At the rev-vdW-DF2 level, F2 O2 W1 (Cmcm, No. 63) shows a volume of 13.0 Å³ per atom. According to PBEsol, B4 Co2 Ni1 Pt1 (Cm, No. 8) has a volume of 8.4 Å³ per atom. At the PBEsol level, Pt4 Rb2 S5 Se1 (Cm, No. 8) shows a volume of 24.4 Å³ per atom. According to r2SCAN, Ag2 Au1 Cu4 In2 (C2/m, No. 12) has a volume of 15.6 Å³ per atom. At the optPBE-vdW level, As4 Fe1 (C2/m, No. 12) shows a volume of 19.0 Å³ per atom. According to rev-vdW-DF2, As1 Bi1 S1 Se2 (C2/m, No. 12) has a volume of 24.9 Å³ per atom. According to r2SCAN, InAl4Sb5 (Imm2) has a volume of 30.6 Å³ per atom. At the r2SCAN level, C1 N2 Zr4 (Imma, No. 74) shows a volume of 14.2 Å³ per atom. According to MACE-MPA-0 (machine-learned potential), Mo1 Nb1 W2 (Fm-3m, No. 225) has a volume of 16.4 Å³ per atom. At the PBEsol level, Ag4 Al3 Ba4 Ga1 Mg4 (R3m, No. 160) shows a volume of 28.1 Å³ per atom. According to HSE06, Ga4 S1 Se1 Si2 (I-4, No. 82) has a volume of 22.5 Å³ per atom. At the PET-MAD-S 1.6 (machine-learned potential) level, Cd5 S2 Se3 (Imm2, No. 44) shows a volume of 27.4 Å³ per atom. At the PBEsol level, Ag2 Cr2 S6 Sb1 (C2/m, No. 12) shows a volume of 21.9 Å³ per atom. According to PBEsol, Br4 Cs2 I2 Ta1 (I4/mmm, No. 139) (remark: doubtful: two programs disagree under PBEsol) has a volume of 36.2 Å³ per atom. At the AM05 level, Ag2 Ba1 O2 (I41/amd, No. 141) shows a volume of 18.3 Å³ per atom. At the r2SCAN level, Rb2Ba2AsSb (P4mm) shows a volume of 47.7 Å³ per atom.